Relaxed structures from a DFT study of the reaction N-AlMeCl* + N2H4 → N-AlCl(NHNH2)* + CH4 (co-reactant's ligand exchange; following N-H* + AlMe2Cl → N-AlMeCl* + CH4; the grafted Al is bonded to one N and two NH2 of the surface) on β-Si3N4(0001) with 6.0 NH2 and 6.0 NH per nm²

They can include metastable forms, forms that only their symmetry keeps from distorting, and reference structures, such as a clean host or a free molecule. Many lattices were held, and may come from another functional. Learned potentials proposed many of the starting structures, and made any amorphous part.

A slab (1 Al, 1 C, 1 Cl, 51 H, 71 N and 45 Si atoms), relaxed in r2SCAN+rVV10 with the first 60 atoms held:
170
Lattice="13.1581 0 0 -6.5791 11.3953 0 0 0 25" pbc="T T F"
H 10.907 0.976 6
H 6.859 1.361 6
H 1.971 1.461 6
H 4.328 4.775 6
H 0.28 5.159 6
H 8.55 5.26 6
H -2.251 8.573 6
H 6.859 8.958 6
H 1.971 9.058 6
H 4.546 1.866 6.36
H -0.657 2.727 6.36
H 9.269 3.005 6.359
H -2.033 5.664 6.36
H 5.922 6.525 6.36
H 2.689 6.803 6.359
H 4.546 9.463 6.36
H -0.657 10.323 6.36
H -3.89 10.602 6.359
N 8.772 0 7.197
Si 10.487 0.212 7.197
Si 7.731 1.379 7.197
Si 1.52 2.207 7.197
N -0.203 2.392 7.197
N 4.609 2.426 7.197
N 8.752 2.779 7.197
N 2.193 3.798 7.197
Si 3.908 4.011 7.197
Si 1.152 5.177 7.197
Si 8.099 6.006 7.197
N -1.97 6.225 7.197
N 6.376 6.191 7.197
N 2.173 6.577 7.197
N -4.386 7.597 7.197
Si -2.672 7.809 7.197
Si 7.731 8.975 7.197
Si 1.52 9.804 7.197
N -0.203 9.989 7.197
N 4.609 10.023 7.197
N -4.406 10.375 7.197
N 4.386 0 8.649
N 10.985 1.02 8.649
N 1.97 1.372 8.649
N 6.783 1.406 8.649
Si 5.059 1.591 8.649
Si -1.152 2.42 8.649
Si 9.251 3.586 8.649
N -2.193 3.799 8.649
N 4.406 4.818 8.649
N 0.203 5.205 8.649
N 8.549 5.171 8.649
Si -1.52 5.389 8.649
Si 5.427 6.218 8.649
Si 2.672 7.384 8.649
N 4.386 7.597 8.649
N -2.173 8.617 8.649
N 1.97 8.969 8.649
N 6.782 9.003 8.649
Si 5.059 9.188 8.649
Si -1.152 10.017 8.649
Si -3.908 11.183 8.649
N 8.774 0.001 10.114
Si 10.494 0.202 10.089
Si 7.744 1.391 10.094
Si 1.51 2.207 10.1
N -0.212 2.405 10.086
N 4.609 2.405 10.087
N 8.753 2.801 10.095
N 2.194 3.798 10.129
Si 3.914 3.998 10.109
Si 1.159 5.187 10.103
Si 8.083 6.011 10.102
N -1.96 6.215 10.095
N 6.356 6.191 10.104
N 2.185 6.589 10.098
N -4.389 7.602 10.134
Si -2.667 7.798 10.104
Si 7.73 8.987 10.101
Si 1.513 9.808 10.093
N -0.214 9.97 10.099
N 4.613 10.01 10.1
N -4.403 10.386 10.097
N 10.979 1.039 11.512
N 6.789 1.399 11.535
Si 5.072 1.546 11.525
Si -1.16 2.427 11.54
N 1.987 8.982 11.542
N 1.96 1.369 11.551
Si 9.244 3.617 11.555
N -2.193 3.813 11.646
N 4.407 4.789 11.575
N 0.22 5.236 11.561
N 8.536 5.194 11.559
Si -1.503 5.399 11.563
Si 5.407 6.2 11.566
Si 2.677 7.399 11.554
N -2.172 8.587 11.569
N 6.777 9.01 11.553
Si 5.05 9.219 11.595
Si -1.141 9.971 11.572
Si -3.913 11.188 11.561
N 4.388 7.603 11.67
N -2.185 11.353 11.651
N -0.144 2.431 12.914
N 4.565 2.39 12.892
N 8.721 2.764 12.937
N 6.415 6.201 12.947
Si 10.495 0.263 12.976
Si 7.713 1.387 12.993
Si 1.548 2.215 13.011
Si 3.919 3.951 13.035
Si 1.156 5.163 13.021
Si 8.106 6.002 13.032
N -2.023 6.256 12.95
N 2.173 6.545 12.955
Si -2.694 7.823 13.035
Si 7.705 8.956 12.993
Si 1.606 9.846 12.983
N -0.107 9.962 12.956
N 4.57 10.087 12.977
N -4.434 10.326 12.954
N 8.783 0.047 13.126
N 2.203 3.805 13.155
N 8.746 7.602 13.195
H 4.205 1.773 13.617
H 9.507 2.655 13.588
H -0.479 3.114 13.595
H -2.422 5.615 13.636
H -3.66 10.25 13.619
H -0.46 10.63 13.642
H 2.907 6.558 13.662
H 5.932 6.535 13.778
N 10.865 1.285 14.322
N 6.739 1.296 14.435
N 2.115 1.407 14.423
N 0.155 5.079 14.424
N 8.663 5.188 14.445
N -2.29 8.738 14.441
N 2.305 9.102 14.443
H 11.845 1.485 14.473
N 6.661 9.075 14.457
H 1.836 0.459 14.614
H 6.086 2.062 14.571
H 8.401 4.219 14.564
N 4.465 4.442 14.575
H -0.498 5.833 14.586
H 2 8.14 14.577
H 5.447 4.667 14.663
H -1.325 8.923 14.681
Al 4.471 9.294 14.66
H 6.832 10 14.852
H 3.939 5.12 15.105
H 10.443 0.966 15.184
H 7.345 1.204 15.246
H 6.967 8.41 15.164
H 1.955 9.646 15.244
H 2.213 1.971 15.255
H 0.633 4.809 15.274
H 8.598 5.71 15.308
H -2.801 8.459 15.269
Cl 4.472 7.272 15.607
H -0.577 10.979 15.79
C 4.593 10.387 16.321
H 5.369 11.162 16.319
N -0.397 10.265 16.495
H 3.655 10.889 16.594
N 0.961 10.451 16.923
H 4.824 9.711 17.154
H -1.054 10.419 17.257
H 1.259 9.598 17.385
H 1.054 11.204 17.604

A slab (1 Al, 1 C, 1 Cl, 51 H, 71 N and 45 Si atoms), relaxed in r2SCAN+rVV10 with the first 60 atoms held:
170
Lattice="13.1581 0 0 -6.5791 11.3953 0 0 0 25" pbc="T T F"
H 10.907 0.976 6
H 6.859 1.361 6
H 1.971 1.461 6
H 4.328 4.775 6
H 0.28 5.159 6
H 8.55 5.26 6
H -2.251 8.573 6
H 6.859 8.958 6
H 1.971 9.058 6
H 4.546 1.866 6.36
H -0.657 2.727 6.36
H 9.269 3.005 6.359
H -2.033 5.664 6.36
H 5.922 6.525 6.36
H 2.689 6.803 6.359
H 4.546 9.463 6.36
H -0.657 10.323 6.36
H -3.89 10.602 6.359
N 8.772 0 7.197
Si 10.487 0.212 7.197
Si 7.731 1.379 7.197
Si 1.52 2.207 7.197
N -0.203 2.392 7.197
N 4.609 2.426 7.197
N 8.752 2.779 7.197
N 2.193 3.798 7.197
Si 3.908 4.011 7.197
Si 1.152 5.177 7.197
Si 8.099 6.006 7.197
N -1.97 6.225 7.197
N 6.376 6.191 7.197
N 2.173 6.577 7.197
N -4.386 7.597 7.197
Si -2.672 7.809 7.197
Si 7.731 8.975 7.197
Si 1.52 9.804 7.197
N -0.203 9.989 7.197
N 4.609 10.023 7.197
N -4.406 10.375 7.197
N 4.386 0 8.649
N 10.985 1.02 8.649
N 1.97 1.372 8.649
N 6.783 1.406 8.649
Si 5.059 1.591 8.649
Si -1.152 2.42 8.649
Si 9.251 3.586 8.649
N -2.193 3.799 8.649
N 4.406 4.818 8.649
N 0.203 5.205 8.649
N 8.549 5.171 8.649
Si -1.52 5.389 8.649
Si 5.427 6.218 8.649
Si 2.672 7.384 8.649
N 4.386 7.597 8.649
N -2.173 8.617 8.649
N 1.97 8.969 8.649
N 6.782 9.003 8.649
Si 5.059 9.188 8.649
Si -1.152 10.017 8.649
Si -3.908 11.183 8.649
N 8.773 0.001 10.115
Si 10.494 0.202 10.09
Si 7.743 1.392 10.094
Si 1.51 2.207 10.101
N -0.212 2.405 10.086
N 4.609 2.404 10.087
N 8.753 2.802 10.095
N 2.194 3.798 10.129
Si 3.914 3.997 10.109
Si 1.159 5.187 10.103
Si 8.083 6.011 10.102
N -1.961 6.216 10.095
N 6.356 6.192 10.104
N 2.185 6.588 10.096
N -4.39 7.602 10.135
Si -2.668 7.798 10.104
Si 7.729 8.988 10.103
Si 1.512 9.808 10.091
N -0.215 9.97 10.1
N 4.614 10.01 10.1
N -4.402 10.387 10.097
N 10.979 1.039 11.513
N 6.79 1.4 11.536
Si 5.073 1.545 11.524
Si -1.161 2.427 11.54
N 1.986 8.981 11.538
N 1.959 1.368 11.552
Si 9.243 3.616 11.555
N -2.194 3.813 11.646
N 4.408 4.789 11.574
N 0.22 5.237 11.561
N 8.536 5.195 11.56
Si -1.503 5.398 11.562
Si 5.408 6.2 11.565
Si 2.679 7.399 11.55
N -2.173 8.587 11.57
N 6.777 9.014 11.555
Si 5.05 9.22 11.596
Si -1.14 9.97 11.575
Si -3.911 11.188 11.562
N 4.389 7.603 11.669
N -2.185 11.352 11.651
N -0.143 2.432 12.914
N 4.562 2.388 12.89
N 8.721 2.765 12.937
N 6.414 6.203 12.946
N -2.025 6.255 12.949
Si 10.494 0.265 12.977
Si 7.71 1.39 12.999
Si 1.548 2.214 13.012
Si 3.92 3.949 13.033
Si 1.157 5.162 13.019
Si 8.105 6.003 13.032
N 2.182 6.539 12.95
Si -2.697 7.821 13.034
Si 7.703 8.959 12.999
Si 1.607 9.848 12.977
N -0.106 9.959 12.96
N 4.564 10.086 12.977
N -4.43 10.325 12.957
N 8.781 0.048 13.133
N 2.204 3.805 13.155
N 8.744 7.604 13.199
H 4.206 1.769 13.616
H 9.506 2.658 13.59
H -0.479 3.113 13.597
H -2.417 5.614 13.639
H 2.929 6.532 13.643
H -3.662 10.266 13.629
H -0.461 10.625 13.648
H 5.931 6.538 13.777
N 10.868 1.289 14.32
N 6.727 1.296 14.428
N 2.11 1.411 14.427
N 0.164 5.087 14.428
N 8.658 5.188 14.447
N 2.307 9.075 14.422
H 11.848 1.488 14.47
H 2.014 8.101 14.492
N -2.268 8.718 14.452
N 6.652 9.076 14.457
H 1.826 0.467 14.634
H 6.067 2.053 14.573
H 8.395 4.219 14.564
N 4.469 4.442 14.571
H -0.48 5.849 14.595
H 5.452 4.664 14.657
H -1.284 8.749 14.693
Al 4.436 9.287 14.657
H 6.804 10.007 14.846
H 3.947 5.122 15.101
H 10.445 0.976 15.183
H 6.964 8.421 15.172
H 1.891 9.568 15.226
H 7.303 1.168 15.254
H 2.233 1.981 15.251
H 0.656 4.826 15.273
H 8.579 5.711 15.309
H -2.788 8.398 15.261
Cl 4.461 7.268 15.623
H -0.301 10.593 16.029
C 4.533 10.385 16.318
H 5.309 11.16 16.334
N 0.438 10.145 16.566
H 3.588 10.889 16.568
N 0.065 8.777 16.785
H 0.917 8.252 16.954
H 4.741 9.713 17.159
H 0.548 10.656 17.439
H -0.522 8.677 17.61

A slab (1 Al, 1 C, 1 Cl, 51 H, 71 N and 45 Si atoms), relaxed in r2SCAN+rVV10 with the first 60 atoms held:
170
Lattice="13.1581 0 0 -6.5791 11.3953 0 0 0 25" pbc="T T F"
H 10.907 0.976 6
H 6.859 1.361 6
H 1.971 1.461 6
H 4.328 4.775 6
H 0.28 5.159 6
H 8.55 5.26 6
H -2.251 8.573 6
H 6.859 8.958 6
H 1.971 9.058 6
H 4.546 1.866 6.36
H -0.657 2.727 6.36
H 9.269 3.005 6.359
H -2.033 5.664 6.36
H 5.922 6.525 6.36
H 2.689 6.803 6.359
H 4.546 9.463 6.36
H -0.657 10.323 6.36
H -3.89 10.602 6.359
N 8.772 0 7.197
Si 10.487 0.212 7.197
Si 7.731 1.379 7.197
Si 1.52 2.207 7.197
N -0.203 2.392 7.197
N 4.609 2.426 7.197
N 8.752 2.779 7.197
N 2.193 3.798 7.197
Si 3.908 4.011 7.197
Si 1.152 5.177 7.197
Si 8.099 6.006 7.197
N -1.97 6.225 7.197
N 6.376 6.191 7.197
N 2.173 6.577 7.197
N -4.386 7.597 7.197
Si -2.672 7.809 7.197
Si 7.731 8.975 7.197
Si 1.52 9.804 7.197
N -0.203 9.989 7.197
N 4.609 10.023 7.197
N -4.406 10.375 7.197
N 4.386 0 8.649
N 10.985 1.02 8.649
N 1.97 1.372 8.649
N 6.783 1.406 8.649
Si 5.059 1.591 8.649
Si -1.152 2.42 8.649
Si 9.251 3.586 8.649
N -2.193 3.799 8.649
N 4.406 4.818 8.649
N 0.203 5.205 8.649
N 8.549 5.171 8.649
Si -1.52 5.389 8.649
Si 5.427 6.218 8.649
Si 2.672 7.384 8.649
N 4.386 7.597 8.649
N -2.173 8.617 8.649
N 1.97 8.969 8.649
N 6.782 9.003 8.649
Si 5.059 9.188 8.649
Si -1.152 10.017 8.649
Si -3.908 11.183 8.649
N 8.774 0.001 10.115
Si 10.494 0.202 10.091
Si 7.746 1.391 10.093
Si 1.508 2.206 10.102
N -0.213 2.401 10.087
N 4.608 2.405 10.087
N 8.753 2.802 10.095
N 2.193 3.797 10.127
Si 3.911 3.999 10.107
Si 1.159 5.187 10.102
Si 8.086 6.011 10.102
N -1.961 6.215 10.092
N 6.358 6.192 10.103
N 2.186 6.589 10.097
N -4.389 7.603 10.131
Si -2.667 7.798 10.106
Si 7.729 8.986 10.104
Si 1.511 9.808 10.093
N -0.216 9.972 10.1
N 4.614 10.01 10.101
N -4.404 10.387 10.098
N 10.976 1.037 11.516
N 6.793 1.396 11.534
Si 5.077 1.543 11.517
Si -1.163 2.424 11.542
N 1.983 8.982 11.543
N 1.954 1.368 11.558
Si 9.244 3.62 11.554
N -2.193 3.811 11.643
N 4.401 4.794 11.572
N 0.221 5.236 11.557
N 8.54 5.198 11.557
Si -1.501 5.396 11.557
Si 5.41 6.2 11.564
Si 2.681 7.4 11.552
N -2.172 8.583 11.572
N 6.779 9.015 11.559
Si 5.052 9.221 11.596
Si -1.146 9.969 11.572
Si -3.918 11.19 11.561
N 4.392 7.604 11.667
N -2.19 11.353 11.656
N -0.145 2.432 12.914
N 4.568 2.4 12.875
N 8.718 2.77 12.937
N 6.418 6.187 12.945
N -2.011 6.254 12.942
Si 10.497 0.261 12.984
Si 7.716 1.392 12.997
Si 1.542 2.226 13.018
Si 3.913 3.955 13.029
Si 1.151 5.171 13.02
Si 8.114 6.003 13.034
N 2.178 6.545 12.95
Si -2.691 7.811 13.048
Si 7.694 8.952 13.011
Si 1.601 9.848 12.982
N -0.111 9.989 12.955
N 4.573 10.085 12.979
N -4.432 10.324 12.967
N 8.782 0.047 13.143
N 2.2 3.815 13.148
N 8.751 7.606 13.187
H 9.499 2.673 13.595
H -0.492 3.097 13.607
H -2.37 5.614 13.648
H -3.638 10.226 13.599
H -0.44 10.7 13.612
H 4.371 1.787 13.655
H 2.909 6.559 13.66
H 5.919 6.468 13.785
N 10.875 1.287 14.325
H 2.229 0.46 14.435
N 6.724 1.297 14.421
N 0.164 5.094 14.432
N 8.665 5.203 14.449
N 2.274 9.065 14.421
N 2.004 1.444 14.492
H 11.859 1.46 14.486
H 1.985 8.096 14.527
N -2.199 8.588 14.493
H -1.264 8.969 14.525
N 6.654 8.983 14.478
H 6.134 2.094 14.626
H 8.421 4.242 14.629
N 4.462 4.407 14.584
H -0.471 5.859 14.616
H 5.449 4.613 14.68
Al 4.573 9.292 14.66
H 2.689 1.953 15.037
H 6.841 8.128 15.001
H 3.947 5.087 15.121
H -2.837 9.104 15.085
H 6.995 9.728 15.121
H 7.262 1.049 15.244
H 10.438 0.984 15.184
H 0.653 4.807 15.27
H 8.798 5.754 15.284
H 1.975 9.565 15.256
Cl 4.425 7.258 15.597
H 1.194 0.288 16.092
C 4.487 10.375 16.327
H 5.192 11.21 16.366
H 3.493 10.793 16.546
N -4.038 10.308 16.625
N -5.393 10.779 16.567
H -4.075 9.338 16.923
H 4.724 9.715 17.171
H -3.494 10.808 17.327
H -5.804 10.896 17.491

A slab (1 Al, 1 C, 1 Cl, 51 H, 71 N and 45 Si atoms), relaxed in r2SCAN+rVV10 with the first 60 atoms held:
170
Lattice="13.1581 0 0 -6.5791 11.3953 0 0 0 25" pbc="T T F"
H 10.907 0.976 6
H 6.859 1.361 6
H 1.971 1.461 6
H 4.328 4.775 6
H 0.28 5.159 6
H 8.55 5.26 6
H -2.251 8.573 6
H 6.859 8.958 6
H 1.971 9.058 6
H 4.546 1.866 6.36
H -0.657 2.727 6.36
H 9.268 3.005 6.359
H -2.033 5.664 6.36
H 5.922 6.525 6.36
H 2.69 6.803 6.359
H 4.546 9.463 6.36
H -0.657 10.323 6.36
H -3.89 10.602 6.359
N 8.772 0 7.197
Si 10.487 0.212 7.197
Si 7.731 1.378 7.197
Si 1.52 2.207 7.197
N -0.203 2.392 7.197
N 4.609 2.426 7.197
N 8.752 2.779 7.197
N 2.193 3.798 7.197
Si 3.908 4.011 7.197
Si 1.152 5.177 7.197
Si 8.099 6.006 7.197
N -1.97 6.225 7.197
N 6.376 6.19 7.197
N 2.173 6.577 7.197
N -4.386 7.597 7.197
Si -2.672 7.809 7.197
Si 7.731 8.975 7.197
Si 1.52 9.804 7.197
N -0.203 9.989 7.197
N 4.609 10.023 7.197
N -4.406 10.375 7.197
N 4.386 0 8.649
N 10.985 1.02 8.649
N 1.97 1.372 8.649
N 6.782 1.406 8.649
Si 5.059 1.591 8.649
Si -1.152 2.42 8.649
Si 9.251 3.586 8.649
N -2.193 3.798 8.649
N 4.406 4.818 8.649
N 0.203 5.205 8.649
N 8.549 5.171 8.649
Si -1.52 5.39 8.649
Si 5.427 6.218 8.649
Si 2.672 7.384 8.649
N 4.386 7.597 8.649
N -2.173 8.617 8.649
N 1.97 8.969 8.649
N 6.782 9.003 8.649
Si 5.059 9.188 8.649
Si -1.152 10.017 8.649
Si -3.908 11.183 8.649
N 8.772 0.001 10.116
Si 10.492 0.203 10.091
Si 7.742 1.391 10.095
Si 1.509 2.209 10.1
N -0.214 2.403 10.087
N 4.609 2.405 10.088
N 8.754 2.799 10.095
N 2.193 3.799 10.127
Si 3.914 3.997 10.109
Si 1.159 5.188 10.103
Si 8.085 6.01 10.101
N -1.959 6.215 10.096
N 6.358 6.191 10.103
N 2.184 6.591 10.099
N -4.387 7.601 10.13
Si -2.665 7.798 10.104
Si 7.731 8.984 10.098
Si 1.512 9.807 10.096
N -0.215 9.973 10.101
N 4.612 10.01 10.101
N -4.405 10.386 10.095
N 10.976 1.036 11.517
N 1.959 1.371 11.549
N 6.79 1.4 11.538
Si 5.072 1.547 11.527
Si -1.162 2.422 11.543
N 1.983 8.983 11.55
N 6.776 8.999 11.547
Si 9.244 3.613 11.555
N -2.193 3.811 11.647
N 4.406 4.789 11.574
N 0.221 5.235 11.561
N 8.54 5.191 11.555
Si -1.501 5.396 11.563
Si 5.408 6.2 11.564
Si 2.677 7.4 11.556
N -2.167 8.588 11.568
Si 5.052 9.217 11.593
Si -1.143 9.978 11.573
Si -3.919 11.19 11.559
N 4.388 7.602 11.667
N -2.191 11.355 11.651
N -0.146 2.428 12.916
N 4.557 2.388 12.894
N 8.72 2.765 12.939
N 6.418 6.196 12.943
N -4.45 10.326 12.946
Si 10.495 0.256 12.983
Si 7.713 1.388 13.001
Si 1.546 2.214 13.01
Si 3.917 3.951 13.034
Si 1.158 5.163 13.02
Si 8.11 5.997 13.027
N -2.015 6.254 12.953
N 2.178 6.542 12.956
Si -2.693 7.82 13.027
Si 7.71 8.945 12.982
Si 1.595 9.843 12.994
N -0.119 9.974 12.965
N 4.592 10.086 12.983
N 8.782 0.042 13.138
N 2.202 3.804 13.151
N 8.756 7.594 13.169
H 4.188 1.767 13.611
H 9.503 2.662 13.594
H -0.479 3.111 13.599
H -2.431 5.613 13.63
H -3.696 10.286 13.63
H -0.453 10.673 13.633
H 2.913 6.559 13.66
H 5.917 6.46 13.788
N 10.868 1.278 14.328
N 6.718 1.282 14.416
N 2.104 1.405 14.43
N 0.163 5.08 14.428
N 8.664 5.203 14.449
N 2.281 9.086 14.442
H 11.849 1.472 14.48
N -2.288 8.722 14.454
N 6.698 9 14.474
H 6.036 2.017 14.561
H 8.403 4.24 14.608
N 4.461 4.445 14.574
H -0.506 5.823 14.575
H 2.006 8.117 14.576
H -1.301 8.889 14.607
H 1.706 0.509 14.678
H 5.453 4.615 14.682
Al 4.652 9.318 14.67
H 6.917 8.16 15.009
H 7.124 9.752 15.036
H 3.96 5.146 15.096
H 10.442 0.97 15.191
H 2.191 2.013 15.235
H 7.245 1.114 15.264
H 0.655 4.845 15.28
H 8.666 5.755 15.297
H -2.735 8.336 15.283
H 1.986 9.605 15.267
Cl 4.476 7.293 15.618
H -3.551 10.299 15.803
C 4.684 10.399 16.338
H 5.424 11.208 16.323
N -4.396 10.255 16.371
H 3.73 10.852 16.641
N -4.413 8.96 16.995
H -4.355 11.006 17.056
H 4.96 9.726 17.16
H 7.783 8.764 17.255
H -3.868 8.955 17.854

A slab (1 Al, 1 Cl, 47 H, 71 N and 45 Si atoms), relaxed in r2SCAN+rVV10 with the first 60 atoms held:
165
Lattice="13.1581 0 0 -6.5791 11.3953 0 0 0 25" pbc="T T F"
H 10.907 0.976 6
H 6.859 1.361 6
H 1.971 1.461 6
H 4.328 4.775 6
H 0.28 5.159 6
H 8.55 5.26 6
H -2.251 8.573 6
H 6.859 8.958 6
H 1.971 9.058 6
H 4.546 1.866 6.36
H -0.657 2.727 6.36
H 9.269 3.005 6.359
H -2.033 5.664 6.36
H 5.922 6.525 6.36
H 2.689 6.803 6.359
H 4.546 9.463 6.36
H -0.657 10.323 6.36
H -3.89 10.602 6.359
N 8.772 0 7.197
Si 10.487 0.212 7.197
Si 7.731 1.379 7.197
Si 1.52 2.207 7.197
N -0.203 2.392 7.197
N 4.609 2.426 7.197
N 8.752 2.779 7.197
N 2.193 3.798 7.197
Si 3.908 4.011 7.197
Si 1.152 5.177 7.197
Si 8.099 6.006 7.197
N -1.97 6.225 7.197
N 6.376 6.191 7.197
N 2.173 6.577 7.197
N -4.386 7.597 7.197
Si -2.672 7.809 7.197
Si 7.731 8.975 7.197
Si 1.52 9.804 7.197
N -0.203 9.989 7.197
N 4.609 10.023 7.197
N -4.406 10.375 7.197
N 4.386 0 8.649
N 10.985 1.02 8.649
N 1.97 1.372 8.649
N 6.783 1.406 8.649
Si 5.059 1.591 8.649
Si -1.152 2.42 8.649
Si 9.251 3.586 8.649
N -2.193 3.799 8.649
N 4.406 4.818 8.649
N 0.203 5.205 8.649
N 8.549 5.171 8.649
Si -1.52 5.389 8.649
Si 5.427 6.218 8.649
Si 2.672 7.384 8.649
N 4.386 7.597 8.649
N -2.173 8.617 8.649
N 1.97 8.969 8.649
N 6.782 9.003 8.649
Si 5.059 9.188 8.649
Si -1.152 10.017 8.649
Si -3.908 11.183 8.649
N 8.773 0.001 10.116
Si 10.493 0.205 10.092
Si 7.743 1.392 10.097
Si 1.51 2.207 10.101
N -0.211 2.407 10.083
N 4.612 2.404 10.089
N 8.753 2.803 10.097
N 2.193 3.798 10.13
Si 3.914 3.996 10.109
Si 1.157 5.187 10.102
Si 8.084 6.008 10.105
N -1.962 6.217 10.094
N 6.357 6.192 10.104
N 2.186 6.587 10.094
N -4.389 7.601 10.138
Si -2.666 7.799 10.105
Si 7.731 8.987 10.101
Si 1.511 9.807 10.093
N -0.217 9.971 10.101
N 4.61 10.011 10.094
N -4.401 10.386 10.097
N 10.983 1.04 11.514
N 6.796 1.399 11.541
Si 5.079 1.548 11.53
Si -1.16 2.429 11.537
Si 2.676 7.396 11.547
N 1.979 8.975 11.539
N 1.958 1.367 11.551
Si 9.243 3.613 11.561
N -2.194 3.815 11.644
N 4.407 4.789 11.573
N 0.216 5.243 11.559
N 8.533 5.193 11.565
Si -1.507 5.4 11.562
Si 5.407 6.199 11.564
N -2.174 8.589 11.572
N 6.773 9.012 11.55
Si 5.046 9.218 11.582
Si -1.138 9.974 11.579
Si -3.91 11.189 11.562
N 4.387 7.601 11.671
N -2.183 11.355 11.655
N 4.568 2.394 12.894
N -0.137 2.452 12.904
N 8.733 2.754 12.943
N 6.41 6.206 12.947
N -2.042 6.255 12.948
N 2.185 6.53 12.947
Si 10.504 0.266 12.985
Si 7.72 1.381 13.008
Si 1.551 2.216 13.01
Si 3.92 3.952 13.034
Si 1.155 5.158 13.015
Si 8.099 6.001 13.038
Si -2.709 7.824 13.033
Si 7.691 8.962 12.995
Si 1.61 9.843 12.982
N -0.105 9.968 12.968
N 4.559 10.077 12.958
N -4.435 10.323 12.955
N 8.79 0.037 13.135
N 2.204 3.806 13.154
N 8.731 7.608 13.215
H 4.213 1.776 13.621
H 9.51 2.644 13.607
H -0.467 3.14 13.583
H -2.447 5.611 13.629
H 2.945 6.502 13.625
H -3.66 10.24 13.618
H -0.43 10.681 13.628
H 5.926 6.516 13.785
N 10.908 1.256 14.34
N 6.729 1.263 14.419
N 2.109 1.412 14.422
H 11.884 1.527 14.368
N 0.155 5.089 14.418
N 8.654 5.185 14.448
N -2.275 8.747 14.427
N 2.32 9.022 14.396
H 2.003 8.057 14.468
N 6.615 9.127 14.453
H 1.885 0.45 14.61
H 6.061 2.001 14.602
H 8.41 4.21 14.564
N 4.455 4.464 14.568
H -0.515 5.832 14.562
H -1.294 8.964 14.551
Al 4.416 9.214 14.589
H 5.44 4.662 14.682
H 6.754 10.095 14.752
H 3.928 5.13 15.11
H 10.69 0.727 15.19
H 6.972 8.541 15.207
H 7.254 1.034 15.255
H 2.247 1.97 15.252
H 0.632 4.842 15.275
H 8.591 5.702 15.314
H -2.696 8.432 15.292
H 2.096 9.486 15.291
Cl 4.527 7.269 15.687
N 4.278 10.332 16.08
H 5.128 10.475 16.625
N 3.19 9.973 16.959
H 3.42 9.14 17.502
H 3.025 10.734 17.611
